{"formula": "pyrite-type CdS₂", "case": "Cl at the S position, 12.5% Cl doping", "xc": "DFT (PBEsol)", "remark": "doubtful: the moment doesn't fit the electron count, so bands are partly filled on this k-mesh", "computed widest gap near the Fermi level [eV]": 1.306, "computed gap between filled and empty levels [eV]": 0.000}